TaMo3S7Se (Cm, No. 8) was studied in optB88-vdW, where its near-Fermi-level density of states (DOS, window half-width ≈ 0.4 eV) equals 0.280 states/eV per atom.